Formula	Symmetry	Functional	Remark	Energy of mixing from HgMg2Se2Te and HgMg2S2Te in the P3m1 structure [meV/atom]
HgMg2SeSTe	Cm	r2SCAN+D3(BJ)	doubtful: it includes the strain energy of another functional's geometry	-1.595